Calculated properties

FeCo2Ni2Pt (space group Amm2), Amm2 order with 50% unlike pairs | OFR2 (remark: doubtful: it includes the strain energy of another functional's geometry) | energy relative to the Cm ordering 8.583 meV atom⁻¹
SnSr<sub>2</sub>Ba<sub>2</sub>S<sub>5</sub> (space group P1, triclinic), P1-type order, 50% pairs of dissimilar atoms | DFT-LDA (remark: doubtful: it includes the strain energy of another functional's geometry) | energy relative to the Cm ordering -6.606 meV atom⁻¹
AlGaBSb<sub>3</sub> (space group Cm, monoclinic), P1-type order, 57% pairs of dissimilar atoms | PBE0 (remark: doubtful: it includes the strain energy of another functional's geometry) | energy relative to the Cm ordering 26.82 meV atom⁻¹
SnRh<sub>4</sub>Y<sub>2</sub>Mg<sub>2</sub>Si<sub>3</sub> (space group P-1, triclinic), P-1-type order, 42% pairs of dissimilar atoms | HSE06 hybrid DFT (remark: doubtful: it includes the strain energy of another functional's geometry) | energy relative to the Cm ordering -6.022 meV atom⁻¹
Sn<sub>3</sub>Ge<sub>3</sub>SeS<sub>3</sub>Te<sub>2</sub> (space group P1, triclinic), P1-type order, 38% pairs of dissimilar atoms | DFT (PBEsol) (remark: doubtful: the cells may differ in a second way, such as a distortion that only some of them made, so their differences needn't come from the stated change) | energy relative to the Cm ordering -1.410 meV atom⁻¹
Y₄N₂STeSe (space group P1̄), P1̄ site ordering, fraction of unlike pairs = 80% | vdW-DF3-opt2 (remark: doubtful: it includes the strain energy of another functional's geometry) | energy relative to the Cm ordering 1.494 meV atom⁻¹
Al₂SSeTe (space group P1, no. 1), P1 site ordering, fraction of unlike pairs = 62% | HSE06 hybrid DFT (remark: doubtful: it includes the strain energy of another functional's geometry) | energy relative to the Cm ordering -11.66 meV atom⁻¹
Ge<sub>2</sub>Bi<sub>2</sub>Te<sub>5</sub> (space group P1, triclinic), P1-type order, 44% pairs of dissimilar atoms | HSE06 hybrid DFT | energy relative to the Cm ordering -2.834 meV atom⁻¹